DFT results

Task: estimate the ωB97M-V/SMD//B3LYP-D4 with no outer waters result for the aqueous species Mn(C2H3O2)(H2O)4⁺ (distorted octahedral, sextet, ligand bound by 2 carboxyl O; ligand, in any protonation state: acetate).
Answer: lowest Wiberg bond order from Mn to the ligand's carboxyl O 0.15, highest Wiberg bond order from Mn to the ligand's carboxyl O 0.16, lowest Wiberg bond order from Mn to water 0.15 and highest Wiberg bond order from Mn to water 0.16